We ran r2SCAN+rVV10 on a shorted Hf₀.₅Zr₀.₅O₂-based FeCAP (Pca21 phase, (001) orientation) with MoSi₂(001) electrodes terminated by silicon (8 cation planes thick, ordered alloy, tetragonal MoSi2 strained to fit the film, abrupt single-domain model, polarization counted from cubic fluorite, polarized from bottom to top, with one O moved from the film's outermost layer into the electrode at the bottom interface, one per 53 Å², neutral cell, planes counted from the interface that the polarization points away from) (remark: not checked against measurements) and found that its cation ⟨q_Bader⟩ in cation layer 1 is 2.51 e, its cation ⟨q_Bader⟩ in cation layer 2 is 2.67 e, its cation ⟨q_Bader⟩ in cation layer 3 is 2.67 e, its cation ⟨q_Bader⟩ in cation layer 4 is 2.67 e, its cation ⟨q_Bader⟩ in cation layer 5 is 2.67 e and its cation ⟨q_Bader⟩ in cation layer 6 is 2.67 e. When a shorted capacitor of wurtzite Al0.67Sc0.33N (0001) between Pt(111) electrodes (8 cation planes thick, ordered alloy with zigzag chains of the rarer cation, at +1% biaxial strain, fcc Pt strained to fit the film, abrupt single-domain model, planes counted from the interface that the polarization points away from) is calculated with r2SCAN+rVV10 (remark: not checked against measurements), the cation ⟨q_Bader⟩ in cation layer 1 is 2.23 e, the cation ⟨q_Bader⟩ in cation layer 2 is 2.23 e, the cation ⟨q_Bader⟩ in cation layer 3 is 2.23 e, the cation ⟨q_Bader⟩ in cation layer 4 is 2.23 e, the cation ⟨q_Bader⟩ in cation layer 5 is 2.23 e and the cation ⟨q_Bader⟩ in cation layer 6 is 2.23 e.